Q: What does DFT (r2SCAN) give for the (110) surface of CaAu2Si (Pnma)?
A: The surface energy per unit area is 0.85 J/m^2.

Task: estimate the r²SCAN+rVV10 result for the (112) surface of CuAu-ordered GaAlAs2 (P-4m2).
Answer: surface energy per unit area 0.92 J/m^2

Q: What does r²SCAN+rVV10 give for magnesium hafnate(0001) (R3c) (remark: may be polar)?
A: The surface energy per unit area is 2.16 J/m^2.

Task: estimate the r²SCAN+rVV10 result for BiP5(001) (P-1).
Answer: surface energy per unit area 0.26 J/m^2

Q: What does r²SCAN+rVV10 give for the (201) surface of Sc3Se2S2 (C2/m)?
A: The surface energy per unit area is 0.73 J/m^2.

Q: What does r²SCAN+rVV10 give for CsThSe2(0001) (P6_3/mmc)?
A: The surface energy per unit area is 0.47 J/m^2.

Task: estimate the DFT (r2SCAN) result for the (001) surface of Ta3V7Si6 (Cm).
Answer: surface energy per unit area 2.74 J/m^2

Task: estimate the r²SCAN+rVV10 result for Ca35RuN12Te18(1-20) (P1).
Answer: surface energy per unit area 0.74 J/m^2

Q: What does r²SCAN+rVV10 give for Mg3CdSe4(110) (Pmn2_1)?
A: The surface energy per unit area is 0.56 J/m^2.

Task: estimate the DFT (r2SCAN) result for Ba3Ga4O9(101) (P-1).
Answer: surface energy per unit area 0.79 J/m^2

Q: What does RPBE give for Tl2BiTe3(001) (Immm)?
A: The surface energy per unit area is 0.03 J/m^2.

Task: estimate the DFT (r2SCAN) result for BaGa4O7(31-1) (C2/c).
Answer: surface energy per unit area 1.03 J/m^2